[r2SCAN on HSE06 geometries] diamond cubic Si (space group Fd-3m), Sb_Si-C_i associate, spin-1/2 center with charge +2, near-Cs symmetry: net spin magnetization summed over all C sites = 0.47 electrons, net spin magnetization summed over all Sb sites = 0.00 electrons, net spin magnetization summed over all Si sites = 0.53 electrons
[PBEsol on HSE06 geometries] 4H-SiC (space group P63mc), Ni_i defect, 4H polytype, charge state +2, S = 1, approximate C_3v symmetry: net spin magnetization summed over all C sites = 0.73 electrons, net spin magnetization summed over all Ni sites = 0.99 electrons, net spin magnetization summed over all Si sites = 0.28 electrons
[r2SCAN on HSE06 geometries] alpha-quartz SiO2, C_O-F_i associate, 0 charge state, S = 1/2, symmetry close to C1: net spin magnetization summed over all C sites = 0.76 electrons, net spin magnetization summed over all F sites = 0.11 electrons, net spin magnetization summed over all O sites = 0.10 electrons, net spin magnetization summed over all Si sites = 0.03 electrons
[r2SCAN on HSE06 geometries] HfO2 (space group Pca21), C on O's site next to a vacancy of O, charge -1, spin 1/2, on the O site with 3 Hf at a mean 2.10 Å and the O site with 4 Hf at a mean 2.18 Å, about C1 symmetry (remark: this charge is never the stable one; the electron may be partly the host's own): net spin magnetization summed over all C sites = 0.07 electrons, net spin magnetization summed over all Hf sites = 0.63 electrons, net spin magnetization summed over all O sites = 0.30 electrons
[r2SCAN on HSE06 geometries] β-Si3N4, C_Si-C_Si associate, -1 charge state, S = 1/2, symmetry close to C1 (remark: this charge is never the stable one): net spin magnetization summed over all C sites = 0.69 electrons, net spin magnetization summed over all N sites = 0.19 electrons, net spin magnetization summed over all Si sites = 0.12 electrons